{"formula": "ordered Ga0.5Al0.5N", "sg": "P3m1", "xc": "PBEsol", "energy relative to the Cm structure [meV/atom]": 2.12}
{"formula": "ordered InP0.5As0.5", "sg": "R3m", "xc": "PET-OMat-S (machine-learned potential)", "energy relative to the Cm structure [meV/atom]": 2.99}
{"formula": "ordered In0.5Ga0.5Se", "sg": "P4/ncc", "xc": "LDA", "remark": "doubtful: it includes the strain energy of another functional's geometry", "energy relative to the Cm structure [meV/atom]": 13.37}
{"formula": "SnSi2", "sg": "Fm-3m", "xc": "PBE", "remark": "doubtful: it includes the strain energy of another functional's geometry", "energy relative to the Cm structure [meV/atom]": 596.3}
{"formula": "ordered Mg0.5Zn0.5O", "sg": "R-3m", "xc": "SevenNet-l3i5 (machine-learned potential)", "energy relative to the Cm structure [meV/atom]": 36.39}
{"formula": "B-O5Ta2", "xc": "MACE-MPA-0 (machine-learned potential)", "energy relative to the Cm structure [meV/atom]": -54.85}
{"formula": "Sr4MgTi3O10", "sg": "I-4m2", "xc": "PBE", "remark": "doubtful: it includes the strain energy of another functional's geometry", "energy relative to the Cm structure [meV/atom]": 87.15}
{"formula": "ordered Si0.5Sn0.5", "sg": "Fm-3m", "xc": "PBEsol", "remark": "doubtful: it includes the strain energy of another functional's geometry", "energy relative to the Cm structure [meV/atom]": 12.64}
{"formula": "ordered Si0.5Ge0.5", "sg": "P6_3/mmc", "xc": "PBE", "remark": "doubtful: it includes the strain energy of another functional's geometry", "energy relative to the Cm structure [meV/atom]": 314.9}
{"formula": "zinc-blende CSi", "xc": "PBE", "energy relative to the Cm structure [meV/atom]": -582.8}
{"formula": "rock-salt CGe", "xc": "PET-OMat-S (machine-learned potential)", "energy relative to the Cm structure [meV/atom]": 510.7}
{"formula": "CuPt-ordered In0.5Ga0.5As", "xc": "PBE", "energy relative to the Cm structure [meV/atom]": 13.29}